Calculated properties

According to PET-OMat-S (machine-learned potential), trigonal HgZnSe2 [P3m1] has a lowest zone-center optical phonon frequency (negative if imaginary) of 33.06 cm-1.
According to PET-OMat-S (machine-learned potential), monoclinic In7GaAs6Sb2 [Pm] (-0.8% isotropic strain within the (100) plane) has an average volume per atom of 30.2 Å^3/atom.
According to revTPSS, monoclinic Ga2AlP3 [Cm] has a calculated Eg of 1.55 eV.
According to DFT-r2SCAN, Mn2CoO3 [P-3m1] (remark: doubtful: the run may have ended in a false, metastable or unconverged electronic or spin state) has a largest atomic spin magnetic moment of 4.147 μB.
At the DFT-PBE level, tetragonal sodium indate (NaInO2) [P4mm] (cell parameters taken from CuInO2) (remark: doubtful) shows a ⟨dNN⟩ (Na site, 4-fold coordination) of 2.392 Å.
According to PET-OMat-S (machine-learned potential), tetragonal Sn2NCl [P-4m2] has an average volume per atom of 22.2 Å^3/atom.
At the LAK level, AgCu4Al5 [C2/m] (+3.6% uniaxial strain along [010]) shows a calculated Eg of 0.00 eV.
According to DFT-PBEsol, monoclinic Ni3Al4 [C2/m] (+2.4% isotropic strain within the (100) plane) has a unit-cell parameter a of 10.89 Å, a unit-cell edge length b of 3.933 Å, a lattice parameter c of 4.867 Å, a D_calc of 4.773 g/cm^3, a mean nearest-neighbour (NN) spacing of 2.388 Å and a distance from nickel to the closest atom in its first coordination shell of 2.363 Å.
At the PET-OMat-S (machine-learned potential) level, tetragonal Be12Co [I4/mmm] (-1.5% isotropic strain within the (001) plane) shows a ΔE vs. the undeformed cell of 3.893 meV/atom and a ⟨σ∥⟩ (tension positive) of -5.308 GPa.
At the DFT-PBEsol level, cubic Al4PAs3 [P-43m] shows an average volume per atom of 22.2 Å^3/atom.
At the DFT-PBE level, a two-dimensional crystal of MoSSe shows a lowest zone-center optical phonon frequency (negative if imaginary) of 200.0 cm-1.
According to DFT-PBEsol, alpha-germanium monotelluride [R3m] (P = 1.5 GPa) (remark: without LO-TO splitting) has an ω_max(Γ) of 116 cm-1. Experimentally, GeTe (rhombohedral, R3m) at ambient pressure has a highest zone-centre phonon of 122 cm⁻¹ (A1 mode, Raman).